Computed values

crystal; symmetry; system; method; remark; result; lab value
Ti3Cr2Si3; P6_3/mcm; -; mBEEF; doubtful: the average over energy may be far from the value at the Fermi level itself, and can even change the other way; electronic density of states near the Fermi level (within about 0.4 eV) 0.686 states/eV per atom; -
CoAsO4; Pnc2; neutral Co_As, periodic cell with 48 atoms; PBEsol; -; "total spin magnetic moment of the cell 1.999 Bohr magnetons; largest atomic spin magnetic moment 0.342 Bohr magnetons"; -
copper antimony disulfide; C2/c; (110) surface, t_film = 4.9 Å; HSE06; doubtful: this k-mesh is coarse for a metal; ionization energy 5.5 eV; CuSbS2 (phase not stated): ionisation energy = 4.98 eV (surface cleaned in vacuo, thermally treated, XPS)
NbS; P-3m1; Pb substituting for Nb, 1 in 18; HSE03; -; electronic density of states near the Fermi level (within about 0.4 eV) 0.484 states/eV per atom; -
In2Ga2N3As; R3m; -; r2SCAN; -; electronic density of states near the Fermi level (within about 0.4 eV) 0.065 states/eV per atom; -
Ta3In; P4/mmm; -; PBEsol; -; "electronic density of states near the Fermi level (within about 0.2 eV) 0.556 states/eV per atom; mean Fermi speed 3.684 10⁵ m/s; Hill shear modulus 80.20 GPa; Hill-averaged Young's modulus 207.8 GPa; c11 255.2 GPa; c12 151.8 GPa"; -
TiCu2; Cmcm; (100) surface, t_film = 3.9 Å; HSE06; -; theoretical band gap 0.0 eV; -
Nb5Si3; P63/mcm; W substituting for Si, 16.7% W; WC; -; electronic density of states near the Fermi level (within about 0.4 eV) 0.794 states/eV per atom; -
Rh2AgZn3; Cmmm; neutral V_Zn (14-fold site), vs. pure elements, 24 atoms/cell; HSE06; doubtful: it includes the strain energy of another functional's geometry; E_form 2.6 eV; -
In4Ga4As3Sb5; Pmm2; S_As (site 3 of 3), substitution level 1/6; r2SCAN+D4+SOC; doubtful: it includes the strain energy of another functional's geometry; substitution energy 0.0 eV; -
Hf2RuZn; P4/mmm; -; LDA; doubtful: it includes the strain energy of another functional's geometry; formation energy per atom -0.5 eV atom⁻¹; -
MgGa6Al; P4/mmm; neutral V_Al, vs. pure elements, 32 atoms/cell; MS0; doubtful: it includes the strain energy of another functional's geometry; E_form 0.2 eV; -
K2CuO2; I4/mmm; (100) surface, t_film = 7.7 Å; PBEsol; -; "electronic density of states near the Fermi level (within about 0.2 eV) 0.851 states/eV per atom; near-E_F spin polarization -98.86 %; largest atomic spin magnetic moment 0.499 Bohr magnetons"; -
CsZnTlF4; Fmm2; -; LDA; -; orientationally averaged effective hole mass (harmonic average) 1.354 m_0; -
Sc4Ru3Pd; P4/mmm; neutral V_Ru (site 2 of 3), vs. pure elements, 32 atoms/cell; r2SCAN; -; E_form 1.0 eV; -
V3PdCu; I4mm; (110) surface, t_film = 4.2 Å; optPBE-vdW; -; electronic density of states near the Fermi level (within about 0.2 eV) 1.094 states/eV per atom; -
MgY2Au; P4/mmm; -; r2SCAN; -; theoretical band gap 0.0 eV; -
TiNb; -; thin (110)-oriented layer, thickness ~10 Å, Ga replacing the outermost Nb atoms; PBEsol; -; theoretical band gap 0.0 eV; -
wurtz-stannite copper zinc silicon sulfide; -; I_S (site 1 of 3), 12.5% I-doped; PBEsol; doubtful: the moment doesn't fit the electron count, so bands are partly filled on this k-mesh; "total spin magnetic moment of the cell 0.750 Bohr magnetons; largest atomic spin magnetic moment 0.172 Bohr magnetons"; -
La3AuAl3Si2; P-62m; (10-10) surface, t_film = 18.7 Å; r2SCAN; -; E_surf 0.9 J/m2; -
La3Co3Bi; P6_3/m; -; PBEsol; -; "electronic density of states near the Fermi level (within about 0.4 eV) 1.253 states/eV per atom; near-E_F spin polarization -42.53 %; largest atomic spin magnetic moment 0.908 Bohr magnetons"; -
Al4Si2SeS; I-4; -; r2SCAN; -; "orientationally averaged effective hole mass (harmonic average) 0.590 m_0; Hill shear modulus 37.56 GPa; Hill-averaged Young's modulus 95.34 GPa; enthalpy of mixing ΔH_mix from the I-42d end members Al2SiS and Al2SiSe 3.355 meV atom⁻¹; ν (Hill average) 0.269; v_L (polycrystal) 6.838 km s⁻¹"; -
Ir3Co; Imm2; (100) surface, 6.7 Å film; vdW-DF-C09; -; work function 4.5 eV; -
Rh3Co; P6_3/mmc; neutral Rh_Co, periodic cell with 24 atoms; PBEsol; -; "electronic density of states near the Fermi level (within about 0.4 eV) 1.393 states/eV per atom; near-E_F spin polarization 6.21 %; total spin magnetic moment of the cell 16.02 Bohr magnetons; largest atomic spin magnetic moment 1.952 Bohr magnetons"; -
Li2OsCl6; R-3; Al_Os, substitution level 1/4; OFR2; -; "electronic density of states near the Fermi level (within about 0.4 eV) 0.305 states/eV per atom; near-E_F spin polarization -94.45 %; total spin magnetic moment of the cell 7 Bohr magnetons; largest atomic spin magnetic moment 1.604 Bohr magnetons"; -
Pt5NiGe4; Amm2; neutral V_Pt (site 3 of 3), periodic cell with 30 atoms; EV93; -; electronic density of states near the Fermi level (within about 0.4 eV) 0.397 states/eV per atom; -
tantalum pentoxide; Pmmn; vanadium-for-tantalum substitution, 6.25% V-doped; PBEsol; -; "theoretical widest gap in the density of states around E_F 1.659 eV; theoretical energy gap between occupied and unoccupied states 1.659 eV"; undoped Ta2O5 (phase not stated): band gap = 4.0 eV (approximate)
Na2AuCoO4; Amm2; (010) surface, t_film = 3.6 Å; PBEsol; not the ground state; E_vac − E_CBM 3.6 eV; -
SrGe2Sb2; C2/m; -; vdW-DF-cx; -; volume 29 Å^3/atom; -
Pd3AgTe; P2_1/m; (010) surface, t_film = 7.1 Å; HSE06; -; work function 4.8 eV; -
Ti8Ga4CN3; P-3m1; -; LDA; doubtful: it includes the strain energy of another functional's geometry; formation energy per atom -1.4 eV atom⁻¹; -
HfSe2; R-3m; sheet, 2 layers; r2SCAN+D3(BJ); -; energy of cleavage 0.3 J/m2; -